First-principles data

| compound | symmetry | case | theory | remark | result |
|---|---|---|---|---|---|
| Pd4Au3 | Immm | point defect C_i | r2SCAN | - | C–host binding energy for a single guest atom -1.21 eV; relaxation volume of one C interstitial 9.2 Å3; ΔM_tot of the cell on adding one C atom 0.00 μB |
| Zr2BN | Cmcm | interstitial C | r2SCAN | - | C–host binding energy for a single guest atom 0.29 eV; relaxation volume of one C interstitial 6.7 Å3; ΔM_tot of the cell on adding one C atom 0.00 μB |
| Zr5N2 | C2/c | point defect C_i | r2SCAN | - | C–host binding energy for a single guest atom 1.56 eV; relaxation volume of one C interstitial 1.9 Å3; ΔM_tot of the cell on adding one C atom 0.00 μB |
| InGa7Sb8 | F-43m | point defect C_i | r2SCAN+rVV10 | - | C–host binding energy for a single guest atom -4.44 eV; relaxation volume of one C interstitial 24.0 Å3; ΔM_tot of the cell on adding one C atom 0.00 μB |
| Hf3Si | P42/n | interstitial C | r2SCAN | - | C–host binding energy for a single guest atom 0.56 eV; relaxation volume of one C interstitial 3.5 Å3; ΔM_tot of the cell on adding one C atom 0.00 μB |
| TiIrO4 | Cmmm | interstitial C | r2SCAN | - | C–host binding energy for a single guest atom -2.15 eV; relaxation volume of one C interstitial 11.4 Å3; ΔM_tot of the cell on adding one C atom 2.75 μB |
| NbSiO4 | I4_1/amd | point defect C_i | r2SCAN | with one O atom pushed out of its site, with the framework broken | C–host binding energy for a single guest atom -4.16 eV |
| Pd13B2 | P-1 | interstitial C | r2SCAN | in a cell of 15 atoms | C–host binding energy for a single guest atom -0.93 eV; relaxation volume of one C interstitial 8.2 Å3 |
| La3PbSn6 | Cmmm | interstitial C | r2SCAN | - | C–host binding energy for a single guest atom -2.38 eV; relaxation volume of one C interstitial 8.9 Å3; ΔM_tot of the cell on adding one C atom 0.00 μB |
| A15 Nb3Si | Pm-3n | point defect C_i | r2SCAN | - | C–host binding energy for a single guest atom -0.59 eV; relaxation volume of one C interstitial 7.4 Å3; ΔM_tot of the cell on adding one C atom 0.00 μB |
| ScFeB4 | Pbam | point defect C_i | r2SCAN | with the framework broken | C–host binding energy for a single guest atom -3.97 eV |
| HfPd6Sn | P4/mmm | point defect C_i | r2SCAN | - | C–host binding energy for a single guest atom -2.69 eV; relaxation volume of one C interstitial 9.7 Å3; ΔM_tot of the cell on adding one C atom 0.00 μB |
| W11Mo5 | Pm | point defect C_i | r2SCAN | - | C–host binding energy for a single guest atom -1.82 eV; relaxation volume of one C interstitial 8.2 Å3; ΔM_tot of the cell on adding one C atom 0.00 μB |
| Sc2Zn3Ga3 | Pmmm | interstitial C | MS2 | - | C–host binding energy for a single guest atom -1.52 eV; relaxation volume of one C interstitial 9.9 Å3; ΔM_tot of the cell on adding one C atom 0.00 μB |
| MgCd3Te4 | Amm2 | point defect C_i | r2SCAN+rVV10 | - | C–host binding energy for a single guest atom -5.07 eV; relaxation volume of one C interstitial 13.8 Å3; ΔM_tot of the cell on adding one C atom 2 μB |
| ErNi2B | P6_222 | point defect C_i | r2SCAN | 4f moments left out | C–host binding energy for a single guest atom -1.01 eV; relaxation volume of one C interstitial 6.9 Å3; ΔM_tot of the cell on adding one C atom 0.00 μB |
| D03 Fe3Co | - | point defect C_i | r2SCAN | - | C–host binding energy for a single guest atom -1.36 eV; relaxation volume of one C interstitial 6.6 Å3; ΔM_tot of the cell on adding one C atom -0.44 μB |
| MnNi7 | Fm-3m | point defect C_i | r2SCAN | - | C–host binding energy for a single guest atom -0.77 eV; relaxation volume of one C interstitial 7.7 Å3; ΔM_tot of the cell on adding one C atom -0.88 μB |
| Ti5Si2Sb | I4/mcm | interstitial C | r2SCAN | - | C–host binding energy for a single guest atom 0.37 eV; relaxation volume of one C interstitial 5.4 Å3; ΔM_tot of the cell on adding one C atom 0.00 μB |
| Co3Ni2 | R-3m | point defect C_i | r2SCAN | - | C–host binding energy for a single guest atom -1.03 eV; relaxation volume of one C interstitial 7.7 Å3; ΔM_tot of the cell on adding one C atom -1.85 μB |
| WNi2 | Immm | interstitial C | r2SCAN | - | C–host binding energy for a single guest atom -1.09 eV; relaxation volume of one C interstitial 6.8 Å3; ΔM_tot of the cell on adding one C atom 0.00 μB |
| WC-type NbN | - | point defect C_i | r2SCAN | - | C–host binding energy for a single guest atom -5.19 eV; relaxation volume of one C interstitial 12.5 Å3; ΔM_tot of the cell on adding one C atom 0.00 μB |
| Sc2AsS | R-3m | interstitial C | PBEsol | - | C–host binding energy for a single guest atom -3.03 eV; relaxation volume of one C interstitial 11.9 Å3; ΔM_tot of the cell on adding one C atom 0.00 μB |